Calculated properties

formula, space group, theory, result
Ca2HfH8, Imm2, r2SCAN with spin–orbit coupling, valence-band spin-splitting energy 35 meV; spin-orbit-induced spin splitting in the conduction band 18 meV; conduction band spin splitting parameter α_c 0.25 eV Å
K2Cu4Sc4S9, #12, r2SCAN with spin–orbit coupling, valence-band spin-splitting energy 0.00 meV; linear-in-k valence-band spin-splitting parameter 0.00 eV Å; spin-orbit-induced spin splitting in the conduction band 0.00 meV; conduction band spin splitting parameter α_c 0.00 eV Å
ZrS2, P21/m, r2SCAN with spin–orbit coupling, valence-band spin-splitting energy 0.00 meV; linear-in-k valence-band spin-splitting parameter 0.00 eV Å; spin-orbit-induced spin splitting in the conduction band 0.00 meV; conduction band spin splitting parameter α_c 0.00 eV Å
Cs2LiPS4, #70, r2SCAN with spin–orbit coupling, valence-band spin-splitting energy 0.00 meV; linear-in-k valence-band spin-splitting parameter 0.00 eV Å; spin-orbit-induced spin splitting in the conduction band 0.00 meV; conduction band spin splitting parameter α_c 0.00 eV Å
RaSrF4, #141, r2SCAN with spin–orbit coupling, valence-band spin-splitting energy 0.00 meV; linear-in-k valence-band spin-splitting parameter 0.00 eV Å; spin-orbit-induced spin splitting in the conduction band 0.00 meV; conduction band spin splitting parameter α_c 0.00 eV Å
RbPCl4, #12, r2SCAN with spin–orbit coupling, valence-band spin-splitting energy 0.00 meV; linear-in-k valence-band spin-splitting parameter 0.00 eV Å; spin-orbit-induced spin splitting in the conduction band 0.00 meV; conduction band spin splitting parameter α_c 0.00 eV Å
ZnH2Se2O8, #14, r2SCAN with spin–orbit coupling, valence-band spin-splitting energy 0.00 meV; linear-in-k valence-band spin-splitting parameter 0.00 eV Å; spin-orbit-induced spin splitting in the conduction band 0.00 meV; conduction band spin splitting parameter α_c 0.00 eV Å
AgGa(SO4)2, #12, r2SCAN with spin–orbit coupling, valence-band spin-splitting energy 0.00 meV; linear-in-k valence-band spin-splitting parameter 0.00 eV Å; spin-orbit-induced spin splitting in the conduction band 0.00 meV; conduction band spin splitting parameter α_c 0.00 eV Å
AlSBr, C2/m, r2SCAN with spin–orbit coupling, valence-band spin-splitting energy 0.00 meV; linear-in-k valence-band spin-splitting parameter 0.00 eV Å; spin-orbit-induced spin splitting in the conduction band 0.00 meV; conduction band spin splitting parameter α_c 0.00 eV Å
K4B10O15(OH)4, #15, r2SCAN with spin–orbit coupling, valence-band spin-splitting energy 0.00 meV; linear-in-k valence-band spin-splitting parameter 0.00 eV Å; spin-orbit-induced spin splitting in the conduction band 0.00 meV; conduction band spin splitting parameter α_c 0.00 eV Å
Sr5As2OSe, #36, r2SCAN with spin–orbit coupling, valence-band spin-splitting energy 0.00 meV; spin-orbit-induced spin splitting in the conduction band 0.00 meV; conduction band spin splitting parameter α_c 0.05 eV Å
C18H26Cl2N2, P-1, r2SCAN with spin–orbit coupling, valence-band spin-splitting energy 0.00 meV; linear-in-k valence-band spin-splitting parameter 0.00 eV Å; spin-orbit-induced spin splitting in the conduction band 0.00 meV; conduction band spin splitting parameter α_c 0.00 eV Å